compound  symmetry  case  functional  shortest Mg···Mg pair distance d_min [Å]
intermetallic Au4MgIn7  Fd-3m, cubic  far pair  r2SCAN  5.657